First-principles data

compound, space group, case, functional, remark, substitution energy E_sub [eV]
Ir₄SiGe₃, R3, "Sb-for-Si substitution, on 1 of 4 sublattice sites", PW91, doubtful: it includes the strain energy of another functional's geometry, 1.39
Mg₂Cu₃Zn, R3̄m, "Cd-for-Zn substitution, on 1 of 4 sublattice sites", PET-OMat-S (machine-learned potential), -, 0.64
PbCdTe₂, R3m, "Au-for-Cd substitution, on 1 of 7 sublattice sites", PBE+D3(BJ), doubtful, 0.92
GaAs, -, "Sb-for-As substitution, on 1 of 16 sublattice sites", DFT-PBEsol, -, 0.57
cinnabar-type HgTe, -, "In-for-Hg substitution, on 1 of 12 sublattice sites", DFT-PBE, -, 0.10
Na₂CO₃, C2/m, "Al-for-C substitution, on 1 of 8 sublattice sites", DFT-PBE, -, 1.03
SnGe₄C, P3m1, "Ga-for-Sn substitution, on 1 of 4 sublattice sites", DFT (LDA), -, -0.79
Hf₂CN, C2, "S-for-C substitution (site 3 of 3), on 1 of 9 sublattice sites", PET-OMAD-S (machine-learned potential), -, 0.64
SnSb2Se2Te2, R3m, "Li substituting for Sn, 1 in 4", rVV10, -, -0.67
Zn₂PBr, P3m1, "As-for-P substitution, on 1 of 9 sublattice sites", DFT-PBE, -, 0.20
CdSn₅O₆, Pmm2, "Sb-for-Sn substitution (site 2 of 3), on 1 of 10 sublattice sites", PBE+D3, -, 0.74
TaWS₄, P6̄m2, "Sb-for-S substitution (next to 3 W), on 1 of 16 sublattice sites", optB88-vdW, doubtful: it includes the strain energy of another functional's geometry, 2.94